| Compound | Space group | System | Method | Remark | Computed lowest direct bandgap [eV] |
|---|---|---|---|---|---|
| InAlPSb | R3m | +1% (0001) biaxial strain | HSE06 | - | 0.615 |
| CsPbBr3 | Pm-3m | on the lattice of CsPbI3 | HSE06@PBE | - | 2.843 |
| lithium aluminate | P4mm | - | HSE06 | - | 3.181 |
| MgGa$_2$GeN$_4$ | Pmm2 | +2% equibiaxial strain in (001), other strain components zero | HSE06@PBE | - | 2.177 |
| ordered Cd$_{0.5}$Zn$_{0.5}$S | R3m | fixed CdZnSe$_2$ cell | HSE06@PBE | - | 1.956 |
| In2AlSb3 | P3m1 | -2% uniaxial strain along [11-20] | PBE0 | doubtful: the step to a band edge, which was taken from another method's bands, may not hold here | 1.677 |
| P$_2$Te$_2$S | - | 2D form | HSE06 | - | 1.158 |
| In8GeSiO16 | P-1 | at 6 GPa | HSE06@PBE | - | 2.938 |